{"compound": "Mn2MoAl", "space_group": "Fm-3m", "method": "BEEF-vdW", "density [g/cm3]": 7.53, "Fermi-level density of states [per eV per atom]": 0.75}
{"compound": "orthorhombic AgNaO2", "space_group": "#63", "method": "r²SCAN+rVV10", "density [g/cm3]": 4.86, "decomposition energy (negative if stable) [meV/atom]": 86, "cohesive energy (E_coh) [eV atom⁻¹]": 3.26}
{"compound": "tetragonal HgRb2F2", "space_group": "#129", "method": "DFT (r2SCAN)", "density [g/cm3]": 5.46, "decomposition energy (negative if stable) [meV/atom]": 49, "cohesive energy (E_coh) [eV atom⁻¹]": 2.99}
{"compound": "Mn2CrReO6", "space_group": "R3", "method": "r²SCAN+U", "density [g/cm3]": 6.86}
{"compound": "hexagonal Tb3HO4", "space_group": "#187", "method": "DFT-PBEsol", "density [g/cm3]": 8.48}
{"compound": "NiSe", "space_group": "R3m", "method": "DFT (r2SCAN)", "density [g/cm3]": 7.15, "decomposition energy (negative if stable) [meV/atom]": 13, "cohesive energy (E_coh) [eV atom⁻¹]": 3.93, "Fermi-level density of states [per eV per atom]": 0.39, "observed": "density 7.114 g/cm³ (γ, millerite type, powder, X-ray); NiSe (phase not stated): cohesive energy 728 kJ/mol (heats of formation)"}
{"compound": "orthorhombic WFe3N4", "space_group": "#31", "method": "r²SCAN+rVV10", "density [g/cm3]": 7.38, "cohesive energy (E_coh) [eV atom⁻¹]": 5.52}
{"compound": "orthorhombic Cr2Li3SiF12", "space_group": "#70", "method": "r²SCAN+U", "density [g/cm3]": 3.10, "decomposition energy (negative if stable) [meV/atom]": 78}